{"formula": "a Ge dangling bond (backed by two Ge and one Si) near the interface of SiO2 on relaxed Si0.25Ge0.75(001)", "case": "0.5 Å into the Si0.25Ge0.75 from interface 2, total charge +1, reaction: Ge-H → bare Ge + H in a nearby bond", "xc": "HISS", "remark": "one path at one site in one model; the same calculation in HSE06 missed its lab check", "energy of the transition state relative to the neutral passivated site alone and a hole at the valence edge of Si0.25Ge0.75 [eV]": 2.72}